Simulation summary

| Formula | System | Functional | Remark | Result |
|---|---|---|---|---|
| adsorption layer of C6H6 on the (10-11) facet of hexagonal MoSi2 with silicon termination | 1.07 nm² cell | RPBE//rev-vdW-DF2 | not checked against measurements; the surface itself rearranges; at best metastable in rev-vdW-DF2; a forced packing, past saturation | mean energy of adsorption per adsorbed species at 3.7 nm⁻² (more negative = stronger binding, zero = unbound) 1.83 eV |
| diamond cubic Si | B_Si–Ni_i, net spin 1 μB at charge 0 and 0 μB at charge -1 | DD-r2SCAN | such values missed their lab check | Franck–Condon energy EFC in final charge state 0, from the ground-state geometry of initial charge state -1 0.12 eV; Huang–Rhys factor in charge state 0, starting from the geometry of charge state -1 6.4; effective vibrational quantum ħΩ at charge 0 along the generalized coordinate Q between charge states 0 and -1 19 meV; Franck–Condon energy EFC in final charge state -1, from the ground-state geometry of initial charge state 0 0.10 eV; Huang–Rhys factor in charge state -1, starting from the geometry of charge state 0 5.4; effective vibrational quantum ħΩ at charge -1 along the generalized coordinate Q between charge states 0 and -1 18 meV |
| amorphous InGaZnO4 | Zn atom (bonded to 4 O; 3.91 Å from the defect) at an O vacancy holding one H (charge +1; as H on metal; the missing O was bonded to 1 In and 3 Ga; nearest metals Ga at 2.0 Å, Ga at 2.3 Å, Ga at 2.4 Å, In at 2.5 Å and Ga at 3.7 Å) | LAK on r2SCAN geometries | such values missed their lab check; a learned potential made the glass | ⁶⁷Zn quadrupolar coupling constant C_Q 47.2 MHz |
| elementary step TiI2* → TiI* + I* over the silicon-terminated (021) facet of C49-phase TiSi2 (axis convention a < c < b) | - | harmonic transition-state theory on RPBE//rev-vdW-DF2 | - | 200 °C forward rate constant, log10(k/s⁻¹) 7.5; 300 °C forward rate constant, log10(k/s⁻¹) 8.4; 400 °C forward rate constant, log10(k/s⁻¹) 9.0; log10 of the site-normalized backward rate constant in s⁻¹ at unit coverages, 300 °C 6.8 |